WNb<sub>3</sub>C<sub>2</sub>N<sub>2</sub> (P3m1)
functional: HSE06 hybrid DFT
bulk modulus B: 346 GPa

GePbC (Ima2), at a pressure of 9 GPa
functional: DFT (PBEsol)
cell volume per atom: 17.4 Å³/atom

WTa (Cmm2)
functional: EAM (force field)
cell volume per atom: 16.8 Å³/atom

RhPdO<sub>2</sub> (R-3m), -2.4% [0001] uniaxial strain, lateral dimensions fixed
functional: PBEsol+DMFT
maximum long-time d-shell magnetic moment in the paramagnetic phase: 0.068 Bohr magnetons
maximum equal-time d-shell moment: 1.034 Bohr magnetons
quasiparticle mass enhancement 1/Z: 1.234

Y<sub>2</sub>Co<sub>2</sub>In (P4/mbm)
functional: DFT (PBEsol)
min. optical phonon freq. at Γ (imag. as negative): 85.20 cm-1

Au8Ag3 (C2/m)
functional: EAM (force field)
bulk modulus B: 154 GPa

Fe3GeO4 (I-42m), at 3 GPa
functional: DFT (PBEsol)
remark: not the ground state
calculated band gap: 0.00 eV

KBiHfTiO<sub>6</sub> (F-43m)
functional: DFT-LDA
formation enthalpy: -2.84 eV atom⁻¹